Computed values

Calculations on Pd3AuZn4 (P4/mmm) with WC yield an electronic density of states near the Fermi level (within about 0.2 eV) of 0.255 states/eV per atom.